{"formula": "CH2CH2OH on N(CH3)2-precovered Mo(110) (4.5 N(CH3)2/nm²)", "case": "1.12 nm² cell", "xc": "rev-vdW-DF2", "remark": "the layer rearranges into a higher form than its reference, and a lower one may exist", "d_min(C–Mo), adsorbate C to surface Mo [angstrom]": 2.23, "d_min(H–Mo), adsorbate H to surface Mo [angstrom]": 2.08, "largest C-H bond length inside the adsorbate [angstrom]": 1.15, "internal C-C bond length of the adsorbate [angstrom]": 1.53, "intramolecular C–O bond length of the adsorbed species [angstrom]": 1.45, "intramolecular O–H bond length of the adsorbed species [angstrom]": 0.97}